Simulation summary

Compound  Space group  Case  Functional  Result  observed
C4H6N4O3Se2  P-1  at 1 GPa  DD-RSH-CAM  theoretical direct band gap 5.920 eV  -
C4Cl6  No. 12  -  HSE06+D3  theoretical direct band gap 5.966 eV; hole eff. mass (directional harmonic avg.) 2.632 m₀  -
HgZn6S7  No. 160  -  PBEsol  theoretical direct band gap 0.929 eV  -
SeO2  No. 26  +1% isotropic strain within the (010) plane  DSH  theoretical direct band gap 6.716 eV; median optical transition energy 10.27 eV  -
LaAgTiO4  P4/nmm  -  HSE06  theoretical direct band gap 3.168 eV  -
CsNa2Bi  No. 225  -  HSE06  theoretical direct band gap 0.553 eV; hole eff. mass (directional harmonic avg.) 0.135 m₀  -
CrRuP  Pnma  at 5 GPa  HSE06  theoretical direct band gap 0.576 eV; largest single-site spin moment (m_max) 3.396 μB; median optical transition energy 2.473 eV  -
IrTeF  No. 156  -  r²SCAN+rVV10  theoretical direct band gap 1.774 eV  -
RaAs2O6  No. 162  uniaxial strain ∥ [1-100]: +2.4%  HSE06  theoretical direct band gap 5.296 eV; ΔE vs. the undeformed cell 4.824 meV atom⁻¹; axial stress under uniaxial loading (tensile positive) 4.741 GPa  -
Hf2Zr2SSe7  No. 156  +1.5% isotropic strain within the (0001) plane  HSE06  theoretical direct band gap 1.833 eV  -
ordered Mo0.5W0.5N2  No. 187  +3% isotropic strain within the (11-20) plane  PBEsol  theoretical direct band gap 1.034 eV  -
SnPt2S4Se2  No. 156  +0.75% isotropic strain within the (0001) plane  LDA  theoretical direct band gap 0.901 eV  -
Hf4ZrS6Se4  P3m1  -  HSE06+D3  theoretical direct band gap 2.046 eV  -
rhombohedral Al4C3  -  +2.4% [1-100]/[11-20] shear strain  HSE06  theoretical direct band gap 2.854 eV; hole eff. mass (directional harmonic avg.) 0.702 m₀; ΔE vs. the undeformed cell 2.335 meV atom⁻¹; shear stress 2.740 GPa  -
Sr2MoCdO6  No. 225  lattice parameters set to Sr2UCdO6 values  HSE06  theoretical direct band gap 3.602 eV  -
Pb2CaB6O12  No. 148  -  PBEsol  theoretical direct band gap 4.454 eV  -
87R-SiC  R3m  -  HSE06  theoretical direct band gap 4.108 eV  SiC (3C, F-43m): smallest direct gap 6.0 eV (298 K)
Mg2ZnAs2  No. 72  uniaxial strain ∥ [001]: +1.5%  HSE06  theoretical direct band gap 0.212 eV  -
ScBiS3  R3c  +2% biaxial strain in the (0001) plane  PBEsol  theoretical direct band gap 1.656 eV  -
Cs2RbKCd4P4  No. 12  +2% (010) biaxial strain, out-of-plane dimension fixed  r²SCAN  theoretical direct band gap 0.490 eV  -
FeGa3  No. 136  +6.75% [100]/[001] shear strain  N12  theoretical direct band gap 0.717 eV  -
Pb4Cd2Te5Se  C2/m  -3% biaxial strain in the (001) plane, other dimensions held  HSE06  theoretical direct band gap 0.596 eV; ΔE vs. the undeformed cell 18.84 meV atom⁻¹; mean in-plane normal stress in the tension-positive convention -3.399 GPa  -
Sc2Si4O11  No. 2  at 1.5 GPa  HSE06+D3(BJ)  theoretical direct band gap 6.018 eV  -
Sr3V2O8  R-3m  -1.5% biaxial strain in the (0001) plane  HSE06  theoretical direct band gap 5.569 eV; ΔE vs. the undeformed cell 2.944 meV atom⁻¹; mean in-plane normal stress in the tension-positive convention -2.105 GPa  unstrained Sr3V2O8 (rhombohedral, R-3m): optical gap 3.85 eV (fundamental absorption boundary, optical absorption)